| formula | symmetry | case | method | remark | formation enthalpy [eV] |
|---|---|---|---|---|---|
| Ga3B5N4As4 | Cm | neutral Ga-on-As antisite (site 3 of 4), 32-atom cell, from the pure elements | r2SCAN | - | 0.9 |
| CaGe₃Zn₄ | P4/mmm | neutral vacancy on the Ca sublattice (V_Ca), 32-atom simulation cell, with respect to the elemental phases | PBEsol | - | 2.3 |
| Ca2AgZn5 | P21/m | neutral Zn vacancy (8-fold site), 32-atom cell, from the pure elements | HSE06 | doubtful: it includes the strain energy of another functional's geometry | 1.0 |
| Hf8C3N2 | C2/m | neutral C vacancy (site 2 of 2), 26-atom cell, from the pure elements | r2SCAN | - | 3.5 |